Simulation summary

| compound | functional | shortest adsorbate-surface Ru-Ru bond length [Å] | closest C(ads)–Ru(surf) contact [Å] | closest H(ads)–Ru(surf) contact [Å] | longest intra-adsorbate Ru-C bond length [Å] | longest intra-adsorbate C-H bond length [Å] | d_max(C-C) within the adsorbate [Å] |
|---|---|---|---|---|---|---|---|
| Ru(C2H5)Cp(CO) adsorbed on Ru(10-15) | rev-vdW-DF2 | 2.55 | 2.02 | 1.90 | 2.43 | 1.17 | 1.53 |